[the Bethe-Salpeter equation for an X-ray absorption spectrum (on r²SCAN's bands)] monoclinic Ag2CO3: BSE absorption cross-section at the first C K-edge peak = 8.30 Mb